First-principles data

Formula; Symmetry; System; Method; Remark; Result
VSn2S6; R-3; ultrathin sheet, number of layers: 1; rVV10; -; energy of formation -0.5 eV per atom
Mn3Fe4; I4/mmm; (001) surface, 9.8 Å film; r²SCAN; -; "mean distance to the nearest neighbour 2.490 Å; distance between the film's outermost nuclei 9.087 Å; shortest distance between two atoms 2.442 Å"
V2Se3; P2_1/m; -; GGA-PBEsol; without LO-TO splitting; top optical phonon 361 cm⁻¹
YPtAg; Cmcm; (010) surface, 19.0 Å film; HSE; -; work function 2.6 eV
Sc6Bi3Te2S; C2/m; -; HISS+SOC; -; "density of states within about 0.4 eV of the Fermi level 0.430 states/eV per atom; energy of mixing from Sc2BiTe and Sc2BiS in the R-3m structure 14.79 meV/atom"
Ca2Pd4AlGe3; P-4m2; neutral Pd vacancy (site 3 of 3), 30-atom cell; HSE12; -; density of states within about 0.4 eV of the Fermi level 0.381 states/eV per atom
(101)-oriented FeRh3Al2 surface; P4/mmm; film 5.6 angstroms in thickness; PBEsol+DMFT; -; calculated band gap 0.0 eV
CaYAuSeTe2; Cmcm; gold-site mercury (Hg_Au), substituted fraction x = 1/6; GGA-PBEsol; -; "calculated widest gap near the Fermi level 0.340 eV; calculated gap between filled and empty levels 0.000 eV"
LaAuAs; P63/mmc; -; r²SCAN; -; density of states within about 0.4 eV of the Fermi level 0.625 states/eV per atom
TaRuRh2; Cmcm; -; GGA-PBEsol; -; "density of states within about 0.4 eV of the Fermi level 0.840 states/eV per atom; energy of mixing from TaRh3 and TaRu3 in the P63/mmc structure -4.410 meV/atom"
LaRuIn; P31m; neutral antisite indium on the ruthenium sublattice (In_Ru) (next to 6 In and 3 La), 27-atom supercell; r2SCAN+SOC; -; density of states within about 0.4 eV of the Fermi level 0.677 states/eV per atom
Ta2Se9; P-1; -; r2SCAN+D3(BJ); -; "lattice constant a 8.209 Å; lattice constant b 8.326 Å; lattice constant c 8.438 Å"
(100)-oriented PdCu3 surface; I4/mmm; film 7.4 angstroms in thickness; MEAM (force field); -; surface energy 1.5 J/m²
(11-20)-oriented TiIrGe surface; P-6m2; film 6.4 angstroms in thickness; optB88-vdW; doubtful: it includes the strain energy of another functional's geometry; surface energy 2.0 J/m²
Ni2V2O7; C2/m; S substituting for O (2-fold site), 1 in 21; GGA-PBEsol; -; "net spin moment of the cell 12 μB; largest spin moment on one atom 1.516 μB"
PdCoGe; P-62m; neutral Co-on-Ge antisite (next to 3 Co, 2 Ge and 6 Pd), 27-atom cell; r²SCAN; not the ground state; "density of states within about 0.4 eV of the Fermi level 0.520 states/eV per atom; spin polarisation near the Fermi level -61.32 %; net spin moment of the cell 16.53 μB; largest spin moment on one atom 2.118 μB"